Simulation summary

At the LDA level, a neutral vacant zinc site (Va(Zn)) (site 1 of 6) in CdZn₆Te₇ in #160 (42-atom cell, from the pure elements) (remark: doubtful: it includes the strain energy of another functional's geometry) shows a formation energy of 2.20 eV. At the MACE-MPA-0 (machine-learned potential) level, a neutral gold-on-bismuth antisite (Au(Bi)) in InAu₂Bi in #59 (32-atom cell, from the pure elements) shows a formation energy of 0.45 eV. At the r2SCAN level, a neutral La vacancy (14-fold site) in La5Zn2Sn in I4/mcm (32-atom cell, from the pure elements) shows a formation energy of 1.66 eV. At the PBEsol level, a neutral Rh-on-Y antisite in YSc2Rh3 in P4/mmm (24-atom cell, from the pure elements) shows a formation energy of 1.85 eV. At the r2SCAN level, a neutral In-on-P antisite (site 2 of 3) in In2PSb in Pm (24-atom cell, from the pure elements) (remark: doubtful) shows a formation energy of 1.90 eV. At the r2SCAN+D3(BJ) level, a neutral vacant titanium site (Va(Ti)) in TiP₂S₆ in #146 (36-atom cell, from the pure elements) shows a formation energy of 8.82 eV. According to SevenNet-0 (machine-learned potential), a neutral Ag-on-Au antisite (site 7 of 7) in Au13Ag3 in Amm2 (32-atom cell, Au-rich) has a formation energy of 0.08 eV. According to HSE06, a neutral vacant selenium site (Va(Se)) (next to 2 Mo and 1 Ti) in WTiMo₂Se₈ in #25 (24-atom cell, from the pure elements) (remark: doubtful: it includes the strain energy of another functional's geometry) has a formation energy of 2.18 eV. According to PBEsol, a neutral vacant copper site (Va(Cu)) (next to 1 Au and 11 Cu) in AuCu₄ in #71 (35-atom cell, Cu-rich) has a formation energy of 1.27 eV. According to r2SCAN, a neutral nitrogen-on-carbon antisite (N(C)) (next to 3 Ti and 3 W) in Ti₄WC₄N in #166 (40-atom cell, from the pure elements) has a formation energy of -1.33 eV. According to r2SCAN, a neutral vacant tellurium site (Va(Te)) (site 1 of 8) in MgCd₅Hg₂Te₈ in #6 (32-atom cell, from the pure elements) has a formation energy of 0.43 eV. According to PBEsol, a neutral vacant nickel site (Va(Ni)) (next to 8 Ni, 2 Ta and 2 Zn) in TaNi₆Zn in #123 (32-atom cell, from the pure elements) has a formation energy of 1.86 eV. According to HSE06, a neutral H interstitial in GaAl3N4 in I-42m (40-atom cell, from the pure elements) (remark: doubtful: it includes the strain energy of another functional's geometry) has a formation energy of 3.61 eV. At the vdW-DF level, a neutral hydrogen interstitial (Hᵢ) in MgHf₄N₅ in #87 (30-atom cell, from the pure elements) (remark: doubtful: it includes the strain energy of another functional's geometry) shows a formation energy of 1.78 eV. According to SevenNet-0 (machine-learned potential), a neutral vacant palladium site (Va(Pd)) (site 2 of 2) in Pd₃Au₁₂In in #123 (32-atom cell, from the pure elements) has a formation energy of 0.51 eV. At the r2SCAN level, a neutral Mg vacancy (15-fold site) in CaMg6Cu6 in P6/mmm (39-atom cell, from the pure elements) (remark: doubtful) shows a formation energy of 1.72 eV. According to PBEsol, a neutral xenon interstitial (Xeᵢ) in Ca₂TiO₄ in #70 (28-atom cell, from the pure elements) has a formation energy of 4.11 eV. According to r2SCAN, a neutral vacant gold site (Va(Au)) (site 6 of 7) in Pt₂Au₁₃ in #2 (30-atom cell, Au-rich) has a formation energy of 0.66 eV. According to PET-OMAD-S (machine-learned potential), a neutral vacant zirconium site (Va(Zr)) (site 1 of 2) in Zr₂InS₄ in #10 (28-atom cell, from the pure elements) has a formation energy of 4.14 eV. According to r2SCAN, a neutral gold-on-platinum antisite (Au(Pt)) in Pt₂PdAu₉ in #123 (24-atom cell, from the pure elements) has a formation energy of -0.25 eV. According to HSE06, a neutral B interstitial in MgHfPt14 in P4/mmm (32-atom cell, from the pure elements) (remark: doubtful: it includes the strain energy of another functional's geometry) has a formation energy of -0.83 eV. According to vdW-DF, a neutral gallium-on-boron antisite (Ga(B)) (site 1 of 2) in GaBAs₂ in #42 (32-atom cell, from the pure elements) (remark: doubtful: it includes the strain energy of another functional's geometry) has a formation energy of 0.36 eV. At the r2SCAN+SOC level, a neutral vacant germanium site (Va(Ge)) (site 1 of 3) in La₂NiAu₃Ge₄ in #115 (30-atom cell, from the pure elements) (remark: doubtful: it includes the strain energy of another functional's geometry) shows a formation energy of 0.32 eV. At the PBEsol level, a neutral vacant tellurium site (Va(Te)) in BeZn₂Se₂Te in #156 (24-atom cell, from the pure elements) shows a formation energy of 3.72 eV.